When cubic TeSe7 (Pm-3m) is calculated with LDA (remark: doubtful: it includes the strain energy of another functional's geometry), the alloy formation energy referenced to the Pm-3m phases of tellurium and selenium is 11.71 meV per atom.

When cubic TeSe3 (Im-3m) is calculated with SevenNet-l3i5 (machine-learned potential), the alloy formation energy referenced to the Pm-3m phases of tellurium and selenium is -13.28 meV per atom.

We ran PBEsol on cubic Te3Se (Im-3m) (remark: doubtful) and found that its alloy formation energy referenced to the Pm-3m phases of tellurium and selenium is -6.062 meV per atom.

When cubic Te3Se5 (Pm-3m) is calculated with SevenNet-l3i5 (machine-learned potential) (remark: doubtful: the cell and its end members may not have kept one structure), the alloy formation energy referenced to the Pm-3m phases of tellurium and selenium is -15.47 meV per atom.